formula  case  theory  remark  result
silicon diffusion along the Σ=5 (001) twist boundary of face-centred cubic Rh  -  RPBE  the same calculation in r2SCAN missed its lab check  activation energy including any defect formation (along [310]) 1.58 eV; activation energy including any defect formation (along [-130]) 1.57 eV; activation energy in the easiest direction minus the bulk's -1.04 eV; activation energy in the easiest direction minus the bulk's, plus the segregation energy -1.59 eV
H diffusion along the coincidence interface of Mo(001) with TiN(001)  8:9 surface unit cells, twist angle 45°, in-plane strain in TiN of -0.7% and -0.7%  DFT-r2SCAN  this method missed its lab check; an idealized interface  activation energy including any defect formation (along [010]) 0.50 eV; activation energy including any defect formation (along [-100]) 0.50 eV; activation energy in the easiest direction minus the bulk's 0.33 eV; activation energy in the easiest direction minus the bulk's, plus the segregation energy -0.41 eV
Nb diffusion along the Σ3 (111)[1-10] symmetric tilt grain boundary in bcc Mo  -  DFT-r2SCAN  this method missed its lab check  activation energy including any defect formation (along [1-10]) 2.32 eV; activation energy including any defect formation (along [11-2]) 2.32 eV; activation energy in the easiest direction minus the bulk's -2.12 eV; activation energy in the easiest direction minus the bulk's, plus the segregation energy -2.17 eV
W diffusion along the Σ7 (0001) twist grain boundary in hcp Ru  -  DFT-PBEsol  the same calculation in r2SCAN missed its lab check  activation energy including any defect formation (along [3-1-20]) 3.73 eV; activation energy including any defect formation (along [-15-40]) 3.73 eV; activation energy in the easiest direction minus the bulk's -1.83 eV; activation energy in the easiest direction minus the bulk's, plus the segregation energy -1.97 eV
S transport along the coincidence interface of Ru(0001) with TiN(111), N-terminated  16:13 surface unit cells, twist angle 13.9°, in-plane strain in TiN of 0.3% and 0.3%  RPBE  the same calculation in r2SCAN missed its lab check; an idealized interface  activation energy including any defect formation (along [2-1-10]) 2.27 eV; activation energy including any defect formation (along [01-10]) 2.27 eV; activation energy in the easiest direction minus the bulk's -0.49 eV; activation energy in the easiest direction minus the bulk's, plus the segregation energy -2.32 eV